Formula	Symmetry	Functional	Result
Sr12Co10O27	P1	r²SCAN+U	calculated band gap 1.05 eV
Au3In2	P-3m1	r²SCAN	formation energy -0.22 eV per atom